First-principles data

With r2SCAN+rVV10, we obtain for the etch step *In + *OH + HF(g) → *In-F + H2O(g) (HF turning OH into H2O) on hydroxylated C-type (bixbyite) In2O3(111) with 3.4 bridging OH per square nanometre (simulation cell of 1.78 nm²) (remark: not checked against measurements; includes a rearrangement after desorption) an E_des of the gaseous product of 0.92 eV.
With HSE06-D3(BJ)//r2SCAN+rVV10 with a CCSD(T) cluster correction, we obtain for the etch step (*O)3SiCl + HCl(g) + H2O(g) → (*O)2SiCl2 + *OH + H2O(g) (HCl breaking the Si-O back bond, with H2O as the proton's relay) on α-cristobalite SiO2(101) with 4.9 single silanols per nm² (1.63 nm² cell) (remark: not checked against measurements; a better way to the gas may need less) an E_des of the gaseous product of 0.30 eV.
Calculations on the etch step (*Si)SiF3 + Br(g) → *Si• + SiBrF3(g) (Br• breaking the last Si-Si back bond; once the site has reacted with 2 F2) on Si(111) capped by a monolayer of F, one on each topmost Si (surface area of 1.15 nm² per cell) with rev-vdW-DF2//r2SCAN+rVV10 (remark: not checked against measurements; an adsorbed atom starts beneath the surface) yield an E_des(product) of 0.32 eV.
With RPBE//r2SCAN+rVV10, we obtain for the reaction F* + SiF3* → SiF4 (ligand's removal by a reducing agent's fragment; following SiF4 → SiF3* + F*; the grafted Si is bonded to one Co of the surface) on uncovered Co(0001) surface (A = 0.84 nm² per surface cell) (remark: not checked against measurements; includes a rearrangement after desorption) an energy required to desorb the gaseous product of -1.36 eV.
With RPBE//r2SCAN+rVV10, we obtain for the etch step *TaF3 + *F → TaF4(g) (the Ta is an adatom, and takes F from the terrace) on Ta(110) with 3.3×10¹⁴ F/cm² on its terrace (surface area of 1.23 nm² per cell) (remark: not checked against measurements; the open-shell product is less sure) an E_des(product) of 2.25 eV and a product desorption energy, starting from its lowest-energy adsorption mode found of 2.30 eV.
Calculations on the reaction O-Sn(NMe2)3* + H2O → O-Sn(NMe2)2(OH)* + HNMe2 (co-reactant's ligand exchange; following O-H* + Sn(NMe2)4 → O-Sn(NMe2)3* + HNMe2; the grafted Sn is bonded to one O and one OH of the surface) on hydroxylated β-Ga2O3(010) with a terminal-OH coverage of 5.8 per nm² and a bridging-OH coverage of 5.8 per nm² (A = 1.37 nm² per surface cell) with r2SCAN+rVV10 (remark: not checked against measurements; includes a rearrangement after desorption; the reference surface relaxed to a lower form) yield an energy required to desorb the gaseous product of -0.10 eV.
Calculations on the reaction O-Zr(NEt2)3* + H2O → O-Zr(NEt2)2(OH)* + HNEt2 (co-reactant's ligand exchange; following O-H* + Zr(NEt2)4 → O-Zr(NEt2)3* + HNEt2; the grafted Zr is bonded to two O of the surface) on (-111) surface of monoclinic ZrO2, hydroxylated with 4.5 bridging OH per nm² (in-plane supercell area of 1.33 nm²) with r2SCAN+rVV10 (remark: not checked against measurements; includes a rearrangement after desorption; other bonds change too) yield a ΔE_des (gaseous product) of -0.06 eV.
With rev-vdW-DF2//r2SCAN+rVV10, we obtain for the reaction N-H* + AlHMe2 → N-AlMe2* + H2 (first ligand exchange) on AlN(10-10), outermost Al atoms each bonded to one NH2, outermost N atoms each bonded to one H (A = 0.93 nm² per surface cell) (remark: not checked against measurements; includes a rearrangement after desorption) an energy required to desorb the gaseous product of -1.06 eV.
Calculations on the ligand transfer F* + SiCl4 → Cl* + SiFCl3, which hands Cl to a top Zr atom (originally bonded to 6 F; already with 2 Cl in place of as many F) on β-ZrF4(100) slab (surface area of 1.54 nm² per cell) with rev-vdW-DF2//r2SCAN+rVV10 (remark: not checked against measurements; includes a rearrangement after desorption; other bonds change too) yield an E_des(product) of -0.66 eV.
Calculations on the reaction N-Ta(NtBu)(NEt2)2* + N2H4 → N-Ta(NtBu)(NEt2)(NHNH2)* + HNEt2 (co-reactant's ligand exchange; following N-H* + Ta(NtBu)(NEt2)3 → N-Ta(NtBu)(NEt2)2* + HNEt2; the grafted Ta is bonded to one NH of the surface) on (0001) surface of β-Si3N4 covered with NH2 (6.0 nm⁻²) and NH (6.0 nm⁻²) (in-plane supercell area of 1.50 nm²) with HSE06-D3(BJ)//r2SCAN+rVV10 (remark: not checked against measurements; includes a rearrangement after desorption) yield a ΔE_des (gaseous product) of -0.39 eV.
Calculations on the reaction C2H5* → H* + C2H4(g) (β-hydride elimination; the group's β H atom goes to a surface Sb atom that is three or more bonds from its site) at two bonded surface atoms (In-C2H5 and bare Sb) on otherwise clean InSb(110) (1.80 nm² cell) with RPBE//r2SCAN+rVV10 (remark: not checked against measurements) yield an energy required to desorb the gaseous product of -0.36 eV.
Calculations on the etch step *Al + *OH + HF(g) → *Al-F + H2O(g) (HF turning OH into H2O) on hydroxylated α-Al2O3(1-102), with 4.1 terminal OH and 4.1 bridging OH per nm² (1.22 nm² cell) with r2SCAN+rVV10 (remark: not checked against measurements; a better way to the gas may need less) yield an E_des of the gaseous product of 1.85 eV.
Calculations on the ligand transfer F* + CCl4 → Cl* + CFCl3, which hands Cl to a top Al atom (originally bonded to 4 F and 2 O) on AlOF (amorphous) (surface area of 1.39 nm² per cell) with HSE06-D3(BJ)//r2SCAN+rVV10 (remark: not checked against measurements; includes a rearrangement after desorption; one site of one small amorphous model; the starting site has a lower form) yield an E_des(product) of -0.63 eV.